{"compound": "CaAu2In2", "space_group": "P-1", "method": "hybrid DFT (HSE06)", "near-Fermi-level density of states (DOS, window half-width ≈ 0.4 eV) [states/eV per atom]": 0.243}
{"compound": "barium copper oxide (Ba2CuO3)", "space_group": "Immm", "system": "Br atom occupying an O lattice site (BrO) (next to 2 Cu), 1 in 15", "method": "DFT-LDA", "near-Fermi-level density of states (DOS, window half-width ≈ 0.4 eV) [states/eV per atom]": 0.116}
{"compound": "yttrium iron cobalt boride (YFeCo3B)", "space_group": "P6/mmm", "system": "Al atom occupying a B lattice site (AlB), 1 in 6", "method": "HSEsol", "near-Fermi-level density of states (DOS, window half-width ≈ 0.4 eV) [states/eV per atom]": 0.309, "spin polarisation of the electronic states near the Fermi level [%]": -21.95, "total magnetic moment per cell [μB]": 38.32, "highest spin moment of any atom [μB]": 3.079}
{"compound": "hafnium niobium vanadium carbide (HfNb2VC4)", "space_group": "I4/mmm", "system": "neutral Nb antisite on the Hf site (Nb_Hf), 32-atom cell", "method": "r2SCAN+D3(BJ)-ATM+SOC", "near-Fermi-level density of states (DOS, window half-width ≈ 0.4 eV) [states/eV per atom]": 0.420}
{"compound": "iron germanide (Fe3Ge)", "space_group": "Pm-3m", "system": "As atom occupying a Ge lattice site (AsGe), 1 in 8", "method": "r2SCAN+rVV10", "near-Fermi-level density of states (DOS, window half-width ≈ 0.4 eV) [states/eV per atom]": 0.448, "spin polarisation of the electronic states near the Fermi level [%]": -6.91, "highest spin moment of any atom [μB]": 2.752}
{"compound": "MoPt2Cu intermetallic", "space_group": "P4/mmm", "method": "DFT (r2SCAN)", "near-Fermi-level density of states (DOS, window half-width ≈ 0.4 eV) [states/eV per atom]": 0.577}
{"compound": "silver phosphide (Ag8P)", "space_group": "I4/mmm", "system": "neutral H at an interstitial site (H_i), 27-atom cell", "method": "DFT-LDA", "near-Fermi-level density of states (DOS, window half-width ≈ 0.4 eV) [states/eV per atom]": 0.295}
{"compound": "hafnium zirconium gold germanide (HfZrAu2Ge4)", "space_group": "P4mm", "system": "neutral Zr-site vacancy (VZr), 32-atom cell", "method": "DFT (PBEsol)", "near-Fermi-level density of states (DOS, window half-width ≈ 0.4 eV) [states/eV per atom]": 0.445}
{"compound": "YRhAuAg", "space_group": "Pmmm", "method": "mTASK", "remark": "doubtful", "near-Fermi-level density of states (DOS, window half-width ≈ 0.4 eV) [states/eV per atom]": 0.187}
{"compound": "AuSe6Br2", "space_group": "P-1", "system": "Cl atom occupying a Br lattice site (ClBr), 1 in 6", "method": "rVV10", "remark": "doubtful: the average over energy may be far from the value at the Fermi level itself, and can even change the other way", "near-Fermi-level density of states (DOS, window half-width ≈ 0.4 eV) [states/eV per atom]": 0.328}
{"compound": "V15Co", "space_group": "Cmmm", "system": "Mn substituting for V (site 2 of 7), 3.33% Mn", "method": "DFT (PBEsol)", "near-Fermi-level density of states (DOS, window half-width ≈ 0.4 eV) [states/eV per atom]": 1.364}
{"compound": "Ta2MoZn2 intermetallic", "space_group": "P4/mbm", "method": "SG4", "near-Fermi-level density of states (DOS, window half-width ≈ 0.4 eV) [states/eV per atom]": 0.633}